DFT results

| Formula | Symmetry | Theory | ΔH_f [eV/atom] |
|---|---|---|---|
| PrGeBO₅ | P3₁, #144 | DFT (r2SCAN) | -2.73 |
| KPdNb₃O₉ | Pnc2, #30 | DFT (r2SCAN) | -2.50 |
| Pt6Al3Ge2Si | P21 | DFT (PBEsol) | -0.78 |
| Ba₃SnSi₃Se | R3c, #161 | r2SCAN+rVV10 | -0.92 |
| AuHf₃₀SbC₁₅TeBr₂₈ | Cm, #8 | DFT (r2SCAN) | -1.29 |
| KTl₃MnV₂TeO₁₂ | P1, #1 | r2SCAN+rVV10 | -1.84 |
| Ca₃₉RuO₄₀ | P4/m, #83 | DFT (r2SCAN) | -3.14 |
| Ca₂Sc₂O₅ | Cmcm, #63 | r2SCAN+rVV10 | -3.62 |